DFT results

## amorphous SiO2 with 4.1×10¹⁴ OH/cm², reaction O-[C3H9Si]* + MoO2Cl2 → O-MoO2Cl* + [C3H9Si]Cl at a full inhibitor layer of (diethylamino)trimethylsilane (bound by SiMe3(NEt2) + H* → SiC3H9* + C4H11N; 2.8 per nm²), less one molecule per cell,, cell footprint 1.45 nm², gas pressure set to 10 Pa
transition-state theory on r2SCAN+rVV10 results
remark: not checked against measurements; one patch of a glass that a learned potential made; the slab has a lower form; with estimated vibrations
log10 of the net rate per site in s⁻¹, ignoring competing reactions (250 °C): -9.4
log10 of the net rate per site in s⁻¹, ignoring competing reactions (400 °C): -7.4
log10 of the net rate per site in s⁻¹, ignoring competing reactions (550 °C): -6.0